Computed values

crystal  system  method  e²qQ/h for ⁶⁹Ga [MHz]  ηQ  Voronoi atomic spin population ρ [electrons]  local s-channel spin population (PAW-sphere projection) [electrons]  PAW-sphere p spin population of the atom [electrons]  Nd↑ − Nd↓ in the atom's PAW sphere [electrons]
gallium nitride  V_{Ga} defect, charge 0, spin 3/2, about C3v symmetry, nucleus: Ga with 4 N at 1.92 to 1.96 Å, 1.92 Å from the atom with the most spin, mean of 6 alike  HSE06  8.07  0.81  -0.005  -0.005  -0.008  0.008